Computed values

Q: What does DFT (r2SCAN) give for SrBeSbH in P3m1?
A: The formation energy from the elements is -0.73 eV per atom.